First-principles data

[DFT (PBEsol)] YCu3S3 (No. 148): E_form = -0.9 eV/atom